DFT results

When the Br-loss step SiBr₃* → SiBr₂* + Br* on the ScSi(010) slab (Sc/Si-terminated, bulk cell edges c < a < b) is calculated with rev-vdW-DF2 (remark: further bonds break past the saddle), the Si-Br bond length in the transition state (breaking bond) is 2.82 Å, the rigid-slab imaginary frequency at the first-order saddle point, given as a positive number is 53 cm^-1, the net Bader charge on the adsorbate in the activated complex is -1.27 e and the zero-point energy correction to the forward activation energy is -0.01 eV.